formula, case, theory, remark, result
α-cristobalite SiO2(101) slab bearing 4.9 single silanols (≡Si-OH) per square nanometer of surface, "band of the antisymmetric N-C stretch of CH2 bonded to C and N (mixed with the rock of CH3 bonded to C; one mode per cell) at the reacting site after the step O-H* + SiMe3(NEt2) → O-SiMe2(NEt2)* + CH4, 1.6 nm² cell", DFT (PBEsol), the product may have lower forms, average length of the stretching bonds 1.480 angstrom
"Ru(0001) + 1/4 ML O (hcp hollows, 2×2)", "band of the antisymmetric Ru-O stretch of O bonded to C and three Ru (one mode per cell) at the reacting site after the step MeOH → OMe* + H* (MeOH dissociates at a bond to H), 1.0 nm² cell", DFT (PBEsol), the product may have lower forms, average length of the stretching bonds 2.128 angstrom
bare Ag(111), "band of the antisymmetric Ag-N stretch of N bonded to two Ag and two C (mixed with the torsion of CH3 bonded to N; skeletal bend at N bonded to two Ag and two C; one mode per cell) at the reacting site after the step SiMe3(NMe2) → SiMe3* + NMe2*, 1.2 nm² cell", DFT (PBEsol), the product may have lower forms, average length of the stretching bonds 2.258 angstrom
Si(110) slab with H atoms on the remaining surface sites, "band of the Si-H stretch of SiH bonded to three Si (the higher in wavenumber of 2 such; 3 modes per cell) at the reacting site after the step GaCl3(g) → GaCl2* + Cl* (at two bonded surface atoms (bare Si and bare Si)), 1.3 nm² cell", rev-vdW-DF2, the product may have lower forms, average length of the stretching bonds 1.502 angstrom
"OH-covered monoclinic HfO2(-111) (2.3 terminal OH nm⁻², 2.3 bridging OH nm⁻²)", "band of the symmetric Si-Cl stretch of Cl bonded to Si (mixed with the Hf-O stretch of O bonded to three Hf and Si; skeletal bend at Si bonded to two Cl, two O and Si; the lower in wavenumber of 2 such; one mode per cell) at the reacting site after the step O-H* + Si2Cl6 → O-Si(SiCl3)Cl2* + HCl (SiCl3 = trichlorosilyl), 1.3 nm² cell", r2SCAN+rVV10, the product may have lower forms, average length of the stretching bonds 2.052 angstrom; bond-parallel Cartesian force constant k∥ between the two bonded atoms 14.4 eV/Å²; relative weight of the specified vibration in the band 29 %
β-Si3N4(0001) with 6.0 NH2 and 6.0 NH per nm², "band of the N-H stretch of hydrogen-bonded NH2 bonded to Hf and Si (the lower in wavenumber of 2 such; one mode per cell) at the reacting site after the step N-HfCl3* + NH3 → N-HfCl2(NH2)* + HCl (earlier: HfCl4 binds at N-H and loses Cl as HCl), 1.5 nm² cell", DFT (PBEsol), the product may have lower forms, average length of the stretching bonds 1.052 angstrom
clean Ge(001)-(2×1) surface, "band of the Ge-H stretch of GeH bonded to three Ge (one mode per cell) at the reacting site after the step GeH4(g) → GeH3* + H* (at the two atoms of one dimer (bare Ge and bare Ge)), 2.6 nm² cell", rev-vdW-DF2, the product may have lower forms, average length of the stretching bonds 1.562 angstrom
bare W(110) surface, "band of the symmetric W-O stretch of O bonded to three W (one mode per cell) at the reacting site after the step MoO2Cl2 → MoOCl2* + O*, 1.1 nm² cell", rev-vdW-DF2, the product may have lower forms, average length of the stretching bonds 2.043 angstrom
a-InGaZnO4 terminated by OH at an areal density of 6.9 nm⁻², "band of the O-H stretch of OH bonded to Al and In (one mode per cell) at the reacting site after the step O-H* + AlMe3 → O-AlMe2* + CH4, 1.2 nm² cell", DFT (PBEsol), "one small patch, and a learned potential made the glass; the product may have lower forms", average length of the stretching bonds 0.970 angstrom
hydroxylated α-Al2O3(0001) surface with 15.3 bridging OH groups per nm², "band of the O-H stretch of hydrogen-bonded OH bonded to two Al and Ru (the lower in wavenumber of 2 such; one mode per cell) at the reacting site after the step O-H* + Ru(EtCp)2 → O-Ru(EtCp)* + EtCpH, 1.4 nm² cell", DFT (PBEsol), the product may have lower forms, average length of the stretching bonds 0.994 angstrom
bare Mo(110) surface, "band of the antisymmetric N-C stretch of CH bonded to two C and N (mixed with the rock of CH3 bonded to C; C-C stretch of CH3 bonded to C; one mode per cell) at the reacting site after the step SiH3(NiPr2) → SiH3* + NiPr2*, 1.1 nm² cell", DFT (PBEsol), the product may have lower forms, average length of the stretching bonds 1.489 angstrom
adsorbate-free (-111) face of monoclinic-phase ZrO2, "band of the antisymmetric C-H stretch of CH3 bonded to N (the lower in wavenumber of 2 such; one mode per cell) at the reacting site after the step SiMe3(NMe2) → SiMe3* + NMe2*, 1.3 nm² cell", r2SCAN+rVV10, the product may have lower forms, average length of the stretching bonds 1.100 angstrom; bond-parallel Cartesian force constant k∥ between the two bonded atoms 27.8 eV/Å²
bare Cu(111), "band of the C-O stretch of CO bonded to Mo (the higher in wavenumber of 2 such; one mode per cell) at the reacting site after the step Mo(CO)6 → Mo(CO)5* + CO*, 0.9 nm² cell", r2SCAN+rVV10, the product may have lower forms, average length of the stretching bonds 1.146 angstrom; bond-parallel Cartesian force constant k∥ between the two bonded atoms 103.4 eV/Å²
bare Ir(111) surface, "band of the Hf-Cl stretch of Cl bonded to Hf and Ir (one mode per cell) at the reacting site after the step HfCl4 → HfCl3* + Cl*, 1.0 nm² cell", rev-vdW-DF2, the product may have lower forms, average length of the stretching bonds 2.412 angstrom
bare Rh(111), "band of the antisymmetric In-C stretch of CH3 bonded to In (one mode per cell) at the reacting site after the step InMe3 → InMe2* + Me*, 1.0 nm² cell", rev-vdW-DF2, the product may have lower forms, average length of the stretching bonds 2.199 angstrom
bare Al(111) surface, "band of the C-O stretch of CO bonded to Mo (the lower in wavenumber of 2 such; 4 modes per cell) at the reacting site after the step Mo(CO)6 → Mo(CO)5* + CO*, 1.1 nm² cell", r2SCAN+rVV10, the product may have lower forms, average length of the stretching bonds 1.150 angstrom; bond-parallel Cartesian force constant k∥ between the two bonded atoms 98.6 eV/Å²
saturated AlN(10-10) with one Al–NH2 bond per topmost Al and one N–H bond per topmost N, "band of the Al-N stretch of NH bonded to Al and Hf (mixed with the bend of NH bonded to Al and Hf; twist of NH2 bonded to Al and Hf; one mode per cell) at the reacting site before the step N-H* + N-Hf(NH2)3* → (N)2Hf(NH2)2* + NH3 (earlier: HfCl4 binds at N-H and loses Cl as HCl, then NH3 replaces the grafted group's Cl with NH2, releasing HCl (three times)), 0.9 nm² cell", r2SCAN+rVV10, -, average length of the stretching bonds 1.808 angstrom; bond-parallel Cartesian force constant k∥ between the two bonded atoms 15.7 eV/Å²; relative weight of the specified vibration in the band 32 %